We ran HSE06 on AlGaN₂ [Pmc2₁] and found that its calculated bandgap energy is 4.4 eV.